When the reaction Ti(CH3CH(CH3)O)3(NH2)* + H* → Ti(CH3CH(CH3)O)2(NH2)* + CH3CH(CH3)OH* on N/Ti-terminated TiN(100) is calculated with RPBE//rev-vdW-DF2 (remark: this method puts whole depositions too far uphill), the Δ$_r$E for separately adsorbed species is 0.92 eV.

When atomic H on the stepped Mo(321) surface (the most weakly bound atom of an adsorbed layer of 10.8 H atoms/nm² (6 per cell), with the others left on the surface, most stable site) is calculated with rev-vdW-DF2, the smallest of the three hydrogen vibration frequencies in the rigid-lattice approximation is 811 cm^-1, the middle of the three vibrational frequencies of H (host atoms fixed) is 887 cm^-1 and the highest of the three H normal-mode frequencies in a rigid host is 1165 cm^-1.

When a C atom (in CO; bonded to O, and to N and Si of the surface) of reacted CO (inserted into a surface Si-N bond) on a-Si$_3$N$_4$ with 4.3 NH$_2$/nm² and 4.3 NH/nm² (areal coverage of 0.86 per square nanometer) is calculated with r²SCAN ΔSCF on r²SCAN+rVV10 geometries (remark: not checked against measurements; one small patch, and a learned potential made the glass; the surface is metastable, as it has a lower form; other products may be lower), the C 1s initial-state shift vs. O-bound C in CO(g) is -1.75 eV.

We ran r2SCAN on the C$_{\mathrm{Si}}$-H$_{\mathrm{i}}$ complex in 4H-carborundum (space group P6$_3$mc, hexagonal) (4H polytype, charge 0, Cs symmetry, local vibrational mode: the 2nd highest of 5, a bend or wag of H across its bond to C) and found that its proportion of the vibrational mode's kinetic energy localised on the hydrogen of the defect is 0.65, its mode KE fraction on one C (1.10 Å from defect H) is 0.23, its proportion of the vibrational mode's kinetic energy localised on the carbon of the defect is 0.02 and its angle between the c axis and the displacement of the defect H atom is 20 deg.

We ran G₀W₀@r²SCAN + r²SCAN relaxation energies on W$_{\mathrm{i}}$ in rutile tin(IV) oxide (remark: a lower state may be missing; spin-orbit coupling matters here, and is left out; less sure for a partly filled d or f shell; an unsure finite-size correction; the host's gap may be too narrow; not converged with the cell's size; not checked against measurements) and found that its (4+/3+) CTL above the VBM is 2.06 eV.

When the etch step (*Ge)2SiF2 + H(g) → (*Ge)SiHF2 + *Ge• (H• breaking the Si-Ge back bond, from the Si side; once the site has reacted with 1 F2) on Si$_{0.5}$Ge$_{0.5}$(100)(2×1) with one F per dimer atom (four-coordinate silicon site, initial bond distances 1.58 and 1.59 Å to fluorine, 2.37 and 2.37 Å to germanium, 1.22 nm² cell) is calculated with r²SCAN+rVV10 (remark: its electronic state is in doubt; one random arrangement of the alloy), the change in zero-point energy from the separated reactants to the product is 0.21 eV.

When an In atom (with a share of the trapped electrons; neighbours O at 2.12 and 2.19 Å; nearest metal In at 3.39 Å; 3.6 Å from the defect) at interstitial H (charge -1; as a hydroxyl; nearest metals Zn at 2.5 Å, In at 2.7 Å, In at 2.7 Å, Ga at 2.9 Å and Ga at 3.6 Å) in low-density a-InGaZnO$_4$ model with ρ = 4.75 g·cm⁻³ is calculated with LAK on r²SCAN geometries (remark: such values missed their lab check, which had only other elements; a learned potential made the glass; it may ionize in a larger cell; metals trap two of the electrons, and in HSE06 such forms are almost never as stable as charge +1), the indium-115 quadrupolar coupling C_Q is 425 MHz and the electric-field-gradient (EFG) asymmetry η is 0.66.

We ran rev-vdW-DF2 on Ir_n (n = 4) on an α-cristobalite SiO$_2$(101) slab carrying 4.9 surface NH$_2$ groups/nm² (not reacted with the substrate) (remark: the same calculation in r2SCAN+rVV10 missed its lab check; may include a change of the surface itself; rests on an intact structure that is metastable against reacting with the surface; the surface is metastable, as it has a lower form) and found that its energy of the heaped or upright form less the flat-lying form is -0.23 eV.